{"compound": "Ca2P2O7", "space_group": "#12", "method": "HSE", "average distance from the Ca site to its 6 nearest neighbors [Å]": 2.361}
{"compound": "Rb2CaCd2O4 (rubidium calcium cadmium oxide)", "space_group": "#12", "method": "r²SCAN", "average distance from the Ca site to its 6 nearest neighbors [Å]": 2.450}
{"compound": "Ca2ZnO3 (calcium zinc oxide)", "space_group": "#12", "method": "r²SCAN", "average distance from the Ca site to its 6 nearest neighbors [Å]": 2.344}
{"compound": "Mg2CaI6 (magnesium calcium iodide)", "space_group": "#12", "method": "HSE06+D3", "average distance from the Ca site to its 6 nearest neighbors [Å]": 3.108}